Simulation summary

Task: estimate the rev-vdW-DF2 result for Rh(acac)(CO)2 adsorbed on Rh(111) precovered with 7.6 O per nm² (1.57 nm² cell, acac: acetylacetonate) (remark: the layer rearranges into a higher form than its reference, and a lower one may exist; the search may have missed a lower arrangement of the layer).
Answer: q_Bader(ads) 0.05 e, adsorption-induced work function shift Δφ -0.84 eV and upper end of the adsorbate's harmonic vibrational spectrum 3070 cm⁻¹

Task: estimate the r²SCAN+rVV10 result for AlCl3 on clean amorphous HfO2 (molecular adsorbate, areal density 0.84 nm⁻²) (remark: one small patch, and a learned potential made the glass).
Answer: total Bader charge summed over the adsorbate atoms, net of nuclear charge 0.09 e and adsorption-induced change in vacuum level, ΔE_vac 0.59 eV

Task: estimate the rev-vdW-DF2 result for Al(Me-amd) adsorbed on Ru(10-15) (Me-amd: N,N'-dimethylacetamidinate).
Answer: q_Bader(ads) 0.68 e, Δφ on adsorption at 1.35 nm² per adsorbate -0.93 eV and upper end of the adsorbate's harmonic vibrational spectrum 3040 cm⁻¹

Task: estimate the r²SCAN+rVV10 result for Hf(MeCp)2Me(OMe) adsorbed on bare W(110) (molecular adsorbate, areal density 0.67 nm⁻²) (remark: partly dissociated, with a bond stretched by over 18%; at best metastable, as a reacted form is lower in r2SCAN+rVV10).
Answer: total Bader charge summed over the adsorbate atoms, net of nuclear charge -0.55 e and ΔWF on adsorption -1.72 eV

Q: What does rev-vdW-DF2 give for Ni(CH3N(CH3)CH2CHN(CH3)CH3)Cl2 adsorbed on a (111)-oriented nickel substrate (remark: some starts fell apart, so it may be short-lived)?
A: The q_Bader(ads) is -0.35 e, the Δφ on adsorption at 1.32 nm² per adsorbate is -1.22 eV and the upper end of the adsorbate's harmonic vibrational spectrum is 3055 cm⁻¹.

Task: estimate the r²SCAN+rVV10 result for Hf(NEtMe)4 adsorbed on bare InP(110) (coverage 0.68 per nm², intact).
Answer: total Bader charge summed over the adsorbate atoms, net of nuclear charge 0.09 e and adsorption-induced change in vacuum level, ΔE_vac -1.06 eV

Task: estimate the rev-vdW-DF2 result for atomic Cl adsorbed on Ni/Si-terminated NiSi(111) precovered with 3.5 Cl per nm² (1.16 nm² cell).
Answer: q_Bader(ads) -0.72 e, adsorption-induced work function shift Δφ 0.07 eV and upper end of the adsorbate's harmonic vibrational spectrum 308 cm⁻¹

Q: What does r²SCAN+rVV10 give for Te(SiMe3)2 adsorbed on bare Cu(111) (molecular adsorbate, areal density 0.67 nm⁻²)?
A: The total Bader charge summed over the adsorbate atoms, net of nuclear charge is 0.21 e and the ΔWF on adsorption is -1.39 eV.

Task: estimate the rev-vdW-DF2 result for RuF4* on Al-terminated RuAl(100) precovered with 9.3 Al*/nm² (in-plane cell area 1.07 nm²) (remark: an adsorbed state may be short-lived).
Answer: q_Bader(ads) -3.33 e, adsorption-induced work function shift Δφ 0.31 eV and upper end of the adsorbate's harmonic vibrational spectrum 468 cm⁻¹

Task: estimate the r²SCAN+rVV10 result for O3 adsorbed on bare Co(0001) (coverage 1.19 per nm², intact) (remark: at best metastable, as a reacted form is lower in r2SCAN+rVV10).
Answer: total Bader charge summed over the adsorbate atoms, net of nuclear charge -0.92 e, ΔWF on adsorption 0.42 eV and unsigned net spin moment of the adsorbate by Hirshfeld population analysis 0.57 Bohr magnetons

Task: estimate the rev-vdW-DF2 result for Mo(HN(CH3)2)(N(CH3)2)2(NH) adsorbed on Mo/N-terminated β-Mo2N(001).
Answer: q_Bader(ads) -0.66 e, Δφ on adsorption at 1.62 nm² per adsorbate -1.31 eV and upper end of the adsorbate's harmonic vibrational spectrum 3339 cm⁻¹

Q: What does r²SCAN+rVV10 give for tBuOH adsorbed on α-quartz SiO2(0001) with 9.7 geminal silanols per nm² (molecular adsorbate, areal density 0.70 nm⁻²)?
A: The total Bader charge summed over the adsorbate atoms, net of nuclear charge is 0.05 e and the adsorption-induced change in vacuum level, ΔE_vac is -0.41 eV.

Q: What does r²SCAN+rVV10 give for Ta(NtBu)(NEt2)3 adsorbed on Si(100)-(2×1), with one Cl on each dimer atom (molecular adsorbate, areal density 0.42 nm⁻²) (remark: the gap nearly closes, so it's sensitive to the cell and method)?
A: The total Bader charge summed over the adsorbate atoms, net of nuclear charge is 0.02 e and the adsorption-induced change in vacuum level, ΔE_vac is -0.10 eV.

Task: estimate the r²SCAN+rVV10 result for octafluorocyclobutane adsorbed on Si0.5Ge0.5(100), with OH on each dimer's Si and H on its Ge, on alternate sides of the row (molecular adsorbate, areal density 0.82 nm⁻²) (remark: one random arrangement of the alloy).
Answer: total Bader charge summed over the adsorbate atoms, net of nuclear charge -0.05 e and adsorption-induced change in vacuum level, ΔE_vac 0.14 eV

Q: What does r²SCAN+rVV10 give for N2H4 on bare θ-phase TaN(0001) terminating in Ta (molecular adsorbate, areal density 1.12 nm⁻²) (remark: the surface is metastable, as it has a lower form; at best metastable, as a reacted form is lower in r2SCAN+rVV10)?
A: The total Bader charge summed over the adsorbate atoms, net of nuclear charge is 0.00 e and the ΔWF on adsorption is -1.58 eV.

Q: What does r²SCAN+rVV10 give for H2S adsorbed on fluorinated wurtzite ZnO(10-10), with 11.9 F per nm² (coverage 0.75 per nm², intact) (remark: the surface is metastable, as it has a lower form; a bond of the surface opens)?
A: The total Bader charge summed over the adsorbate atoms, net of nuclear charge is 0.20 e and the adsorption-induced change in vacuum level, ΔE_vac is -0.84 eV.

Q: What does r²SCAN+rVV10 give for NMe3 adsorbed on diamond(100)-(2×1), with one H on each dimer atom (molecular adsorbate, areal density 0.99 nm⁻²)?
A: The total Bader charge summed over the adsorbate atoms, net of nuclear charge is 0.00 e and the adsorption-induced change in vacuum level, ΔE_vac is -0.22 eV.

Task: estimate the rev-vdW-DF2 result for CH2CHCHCHO adsorbed on the Ir (211) facet.
Answer: q_Bader(ads) -0.40 e, Δφ on adsorption at 1.09 nm² per adsorbate -0.57 eV and upper end of the adsorbate's harmonic vibrational spectrum 3079 cm⁻¹

Q: What does r²SCAN+rVV10 give for OH adsorbed on H-terminated 4H-SiC(0001), with one H on each top Si atom (molecular adsorbate, areal density 1.02 nm⁻²) (remark: a self-trapped state could be lower; the gap nearly closes, so it's sensitive to the cell and method; at best metastable, as a reacted form is lower in r2SCAN+rVV10)?
A: The total Bader charge summed over the adsorbate atoms, net of nuclear charge is -0.85 e, the adsorption-induced change in vacuum level, ΔE_vac is -0.24 eV and the unsigned net spin moment of the adsorbate by Hirshfeld population analysis is 0.03 Bohr magnetons.

Task: estimate the r²SCAN+rVV10 result for O2 adsorbed on fluorinated rutile SnO2(110), with 4.7 terminal F and 4.7 bridging F per nm² (coverage 0.78 per nm², intact) (remark: the gap nearly closes, so it's sensitive to the cell and method).
Answer: total Bader charge summed over the adsorbate atoms, net of nuclear charge 0.03 e, adsorption-induced change in vacuum level, ΔE_vac -0.14 eV and unsigned net spin moment of the adsorbate by Hirshfeld population analysis 1.96 Bohr magnetons

Task: estimate the rev-vdW-DF2 result for MoO2(CH3)F adsorbed on the Mo (110) facet.
Answer: q_Bader(ads) -2.13 e, Δφ on adsorption at 1.12 nm² per adsorbate 0.03 eV and upper end of the adsorbate's harmonic vibrational spectrum 2982 cm⁻¹

Task: estimate the rev-vdW-DF2 result for AlCpI adsorbed on Al-terminated Al3Ti(110).
Answer: q_Bader(ads) -0.72 e, Δφ on adsorption at 1.4 nm² per adsorbate -0.20 eV and upper end of the adsorbate's harmonic vibrational spectrum 3134 cm⁻¹

Q: What does rev-vdW-DF2 give for a cyclo[C(CHCH2)CHCHCHCH] adsorbate on CsCl-type RuSi(110), Ru/Si-terminated?
A: The q_Bader(ads) is -0.38 e, the Δφ on adsorption at 0.97 nm² per adsorbate is -0.75 eV and the upper end of the adsorbate's harmonic vibrational spectrum is 3128 cm⁻¹.

Q: What does rev-vdW-DF2 give for CH2CCHCH(ads) on PtSi(011) (b < a < c setting) with outermost Si layer?
A: The q_Bader(ads) is -1.30 e, the Δφ on adsorption at 1.58 nm² per adsorbate is -0.39 eV and the upper end of the adsorbate's harmonic vibrational spectrum is 3104 cm⁻¹.